Crystal & Symmetry & Case & Functional & Result \\
\hline
B4P2AsSb & P-4m2 & -4.5% uniaxial strain along [001] & DFT (r2SCAN) & strain-induced change in total energy 23.32 meV per atom; uniaxial tensile stress (negative in compression) -11.79 GPa \\
tetragonal Cu$_{2}$ZnI$_{4}$ & I$\bar{4}$2m & +2% uniaxial strain along [100] & DFT (r2SCAN) & strain-induced change in total energy 0.809 meV per atom; uniaxial tensile stress (negative in compression) 0.419 GPa \\
orthorhombic CsRbLi$_{2}$Zn$_{2}$O$_{4}$ & C222 & +1% uniaxial strain along [001] & DFT-PBEsol & strain-induced change in total energy 0.499 meV per atom; uniaxial tensile stress (negative in compression) 1.112 GPa \\
tetragonal AgCuIn$_{2}$Te$_{4}$ & I$\bar{4}$2m & +1% biaxial strain in the (001) plane & DFT (LDA) & strain-induced change in total energy 0.953 meV per atom; mean in-plane stress (negative in compression) 0.492 GPa \\
tetragonal Ag$_{5}$BrI$_{4}$ & I4/mmm & +1% biaxial strain in the (110) plane & CHGNet 0.3.0+D3(BJ) (machine-learned potential) & strain-induced change in total energy 0.632 meV per atom; mean in-plane stress (negative in compression) 0.383 GPa \\
tetragonal TaP & I4$_{1}$md & -2.4% uniaxial strain along [001] & vdW-DF2 & strain-induced change in total energy 5.876 meV per atom; uniaxial tensile stress (negative in compression) -4.658 GPa \\
bismuthinite (Bi$_{2}$S$_{3}$) & Pnma & -0.75% biaxial strain in the (100) plane & r2SCAN+D3(BJ)-ATM & strain-induced change in total energy 0.872 meV per atom; mean in-plane stress (negative in compression) -0.713 GPa \\
cubic TaIrGe & F$\bar{4}$3m & +1.6% biaxial strain in the (110) plane & DFT-PBEsol & strain-induced change in total energy 8.822 meV per atom; mean in-plane stress (negative in compression) 5.149 GPa \\
rhombohedral In$_{3}$Ga$_{2}$P$_{2}$Sb$_{3}$ & R3m & +1% uniaxial strain along [0001], other dimensions held & hybrid DFT (HSE06) & strain-induced change in total energy 1.005 meV per atom; uniaxial tensile stress (negative in compression) 1.108 GPa \\
NaLuPo2 & R-3m & +0.8% uniaxial strain along [11-20] & DFT-PBEsol & strain-induced change in total energy 0.314 meV per atom; uniaxial tensile stress (negative in compression) 0.396 GPa \\
ScAl2N3 & I-4m2 & -2.25% uniaxial strain along [100] & PET-OMat-S (machine-learned potential) & strain-induced change in total energy 4.859 meV per atom; uniaxial tensile stress (negative in compression) -5.878 GPa \\
monoclinic In$_{5}$GaAsPSb$_{4}$ & Cm & -0.5% uniaxial strain along [100] & DFT (r2SCAN) & strain-induced change in total energy 0.122 meV per atom; uniaxial tensile stress (negative in compression) -0.250 GPa \\
Ti2AlN & P63/mmc & +3.38% shear strain between [0001] and [11-20] & PET-OMAD-S (machine-learned potential) & strain-induced change in total energy 4.879 meV per atom; τ$_{shear}$ 3.630 GPa \\
orthorhombic Sc$_{2}$Se$_{3}$ & Immm & -0.5% uniaxial strain along [010] & LAK & strain-induced change in total energy 0.350 meV per atom; uniaxial tensile stress (negative in compression) -0.700 GPa \\
tetragonal VRhZn & P4/nmm & -3% biaxial strain in the (001) plane & PET-OMAD-S (machine-learned potential) & strain-induced change in total energy 12.29 meV per atom; mean in-plane stress (negative in compression) -4.957 GPa \\
trigonal In$_{2}$Ga$_{6}$Se$_{7}$S & P3m1 & +1% biaxial strain in the (0001) plane & rVV10 & strain-induced change in total energy 1.436 meV per atom; mean in-plane stress (negative in compression) 0.829 GPa \\